Computed values

Crystal & Symmetry & Case & Functional & Remark & Result & measured \\
\hline
ReNi7 & Fm-3m & - & r²SCAN & - & mass density 11.23 g/cm³; energy relative to the most stable decomposition products 123 meV per atom; atomization energy per atom 4.91 eV atom⁻¹; electronic DOS g(E$_{F}$) 1.29 per eV per atom & - \\
famatinite-type Cu$_{3}$SbSe$_{4}$ & - & - & r²SCAN, Reuss's bound at 300 K & - & Reuss bulk modulus K$_{R}$ at room temperature (r2SCAN) 62.0 GPa & - \\
Sc$_{2}$In$_{4}$O$_{9}$ & P-3c1 & - & r²SCAN+rVV10 & - & volume per atom 12.3 Å3/atom & - \\
La$_{2}$CuSb$_{4}$ & P-4m2 & Al at infinite dilution & r²SCAN+rVV10 & - & heat of solution of aluminum on the copper sublattice -0.30 eV; solution energy of Al on the Cu site at saturation 0.08 eV; misfit volume of substitutional aluminum on the copper sublattice 8.4 Å^3 & - \\
PbTi3O7 & P21/m & - & HSE06 & - & theoretical minimum direct band gap 3.67 eV; theoretical band gap including spin-orbit coupling 3.33 eV & - \\
Y3Ge4 & Cmcm & - & r²SCAN & - & volume per atom 22.2 Å3/atom & - \\
Dy$_{2}$Pd$_{2}$Ga & Immm & - & isotropic Eliashberg theory in r²SCAN & - & r2SCAN-based critical temperature within the isotropic Migdal–Eliashberg formalism 0.8 K & - \\
NdBr$_{2}$Cl & Pm & - & the Bethe-Salpeter equation (on r²SCAN's bands) & - & lowest singlet exciton binding energy from the Bethe–Salpeter equation 0.560 eV; exciton singlet–triplet splitting 122.1 meV; oscillator strength of the first bright exciton along its strongest polarization direction 0.6 per nm³; total oscillator strength per unit volume of the lowest-energy bright exciton 0.21 per nm³; energy spacing from the lowest singlet exciton (S$_{1}$) to the first nondark one 0.000 meV; energy offset ΔE of the lowest optically bright exciton from the lowest singlet state 217 meV & - \\
1T-WS$_{2}$(0001) slab & - & - & r²SCAN+rVV10 & - & vacuum work function 5.07 eV & WS2 (phase not stated): work function 4.54 eV (effective work function of 2D material layer, surface not stated clean, KPFM) \\
Ag$_{2}$BeSiTe$_{4}$ & I-4 & - & an optimally tuned hybrid with spin-orbit coupling & - & theoretical bandgap 1.81 eV & - \\
CsBiMnCl6 & P312 & (11-20) surface & r²SCAN+U+rVV10 & - & surface energy γ 0.26 J m⁻² & - \\
NaDyO$_{2}$ & I4$_{1}$/amd & temperature: 300 & Boltzmann equation in r²SCAN & - & average lattice thermal conductivity at room temperature from the Boltzmann transport equation with r2SCAN 6.63 W/(m K); minimum principal component of κ$_{ph}$(300 K) from the BTE at the r²SCAN level 5.79 W/(m K); κ$_{L}$ anisotropy (max/min) at room temperature from the r²SCAN phonon BTE 1.22; mode-averaged phonon linewidth normalized by frequency at room temperature with the r2SCAN meta-GGA 3.3 %; Wigner coherence term as a fraction of the total lattice thermal conductivity at room temperature (r2SCAN, Boltzmann transport) 5.00 % & - \\
cubic perovskite ScRh$_{3}$B & - & - & r²SCAN & - & λ$_{ep}$⟨(ħω)²⟩ in r²SCAN, including any correction for spin–orbit coupling 190 meV²; Allen-Dynes logarithmic average frequency ω$_{ln}$ (r2SCAN, any SOC correction included) 17.2 meV & - \\
CoF$_{2}$ & P4$_{2}$/mnm & temperature: 300 & HSE06 & - & fraction of the scattering of heat-carrying phonons arising from four-phonon (4ph) processes in an HSE06 Boltzmann transport calculation at room temperature 9.9 %; Λ$_{50}$ at room temperature (phonon BTE, HSE06) 14.7 nm & - \\
CdGa4Sb4Se & R3m & wavelength: 940, thickness: 600, diameter: 5, bias: 1.2, gap: HSE06, bands: hse06, hole mobility: 270 & AMSET (on HSE06's bands) & with an input set by hand & electron mobility in the photodiode 7299.1 cm2/V·s & - \\
PbVO3 & P4mm & - & Boltzmann equation in r²SCAN+U & without scattering by spins & lattice thermal conductivity anisotropy κ$_{max}$/κ$_{min}$ at room temperature (r2SCAN+U, BTE) 1.68; lattice thermal conductivity along the least conductive direction at room temperature (BTE, r2SCAN+U) 7.83 W/(m K); average κ$_{lat}$ (r2SCAN+U, 300 K) 11.37 W/(m K) & - \\
Li$_{2}$Ni$_{3}$Zn$_{4}$(0001) slab & P-3m1 & non-spin-polarized & r²SCAN & - & vacuum work function 2.70 eV & - \\
SiTeS & P-1 & temperature: 300 & Boltzmann equation in r²SCAN+rVV10 & relaxed again to a volume 8% smaller than its try's & average lattice thermal conductivity at room temperature from the Boltzmann transport equation with r2SCAN 3.36 W/(m K); minimum principal component of κ$_{ph}$(300 K) from the BTE at the r²SCAN level 0.94 W/(m K); κ$_{L}$ anisotropy (max/min) at room temperature from the r²SCAN phonon BTE 8.31; average relative linewidth ⟨Γ/ω⟩ at room temperature from the r2SCAN phonon Boltzmann equation 1.72 %; Wigner coherence term as a fraction of the total lattice thermal conductivity at room temperature (r2SCAN, Boltzmann transport) 1.30 % & - \\
HfSnO$_{4}$ & P2/c & - & r²SCANh & - & theoretical bandgap 5.12 eV & - \\
Sr$_{2}$Si$_{5}$N$_{8}$ & Pmn2$_{1}$ & - & r²SCAN+rVV10 & - & shear modulus of elasticity 98 GPa; Young's modulus E 246 GPa & - \\
Cd$_{3}$Te$_{2}$Se & Cc & - & HSE06 & - & theoretical bandgap 1.46 eV & - \\
Y$_{2}$Ga(010) slab & Pnma & - & r²SCAN+rVV10 & - & surface energy γ 1.26 J m⁻² & - \\
CsNbN$_{2}$ & Fd-3m & - & r²SCAN & - & E$_{form}$ -1.00 eV atom⁻¹ & - \\
ZnSe & P6$_{2}$22 & - & Boltzmann transport with scattering in proportion to the density of states (r²SCAN's bands fitted to HSE06's, with spin-orbit coupling) & - & thermoelectric power for 10²¹ holes/cm³ at 600 K assuming a relaxation time inversely proportional to the density of states 23 μV K⁻¹ & - \\
L10 PdAu & P4/mmm & - & r²SCAN & - & volume per atom 16.2 Å3/atom & - \\
Ag$_{2}$BeGeSe$_{4}$ & I-4 & - & Boltzmann equation in the hybrid HSE06 & - & fractional contribution of the wave-like channel to κ$_{ph}$ at room temperature (BTE, HSE06 force constants) 10.46 %; κ$_{L}$,max/κ$_{L}$,min at room temperature (HSE06, BTE) 1.32; LTC in the most thermally resistive direction at room temperature from the phonon Boltzmann equation at the HSE06 level 0.93 W/(m K); phonon ⟨Γ/ω⟩ at room temperature (HSE06, BTE) 4.10 %; mean phonon thermal conductivity at room temperature from Boltzmann transport with the HSE06 hybrid functional 1.13 W/(m K); average lattice thermal conductivity at room temperature for a grain size of 20 nm (HSE06) 0.551 W/(m K) & - \\
YRhO3 & Pnma & - & G0W0@r²SCAN & - & theoretical G0W0 band gap used for the impact ionization rates 2.12 eV; onset of fast hole impact ionization (II) in one-shot GW 3.5 eV; electron lifetime τ(E$_{c}$ + 15 eV) from G_0W_0 1.11 fs & - \\
Rb2PbO3 & Cmc21 & - & r²SCANh & - & theoretical bandgap 2.67 eV & - \\
Cs$_{3}$Mo$_{2}$N$_{5}$ & I4$_{1}$ & - & HSE06 & - & theoretical minimum direct band gap 2.51 eV & - \\
12R-Rb$_{2}$LiFeF$_{6}$ & R-3m & - & r²SCAN+U & the magnetic order is undecided & total magnetic moment per atom 0.00 Bohr magnetons per atom & - \\
lautite (CuAsS) & - & - & G0W0@r²SCAN & - & G0W0 electron lifetime at 2 eV 14.9 fs; G0W0 electron inelastic mean free path at 2 eV 5.2 nm; G0W0 electron inelastic mean free path at 5 eV 1.68 nm; quasihole lifetime at 2 eV from one-shot GW 16.1 fs; hot-hole inelastic mean free path λ$_{h}$ at 2 eV from one-shot GW 3.9 nm & - \\
AgZn$_{2}$InPo$_{4}$ & I-42m & - & HSE06 & - & theoretical minimum direct band gap 0.08 eV; theoretical band gap including spin-orbit coupling 0.00 eV; mass density 7.13 g/cm³; energy relative to the most stable decomposition products 8 meV per atom & - \\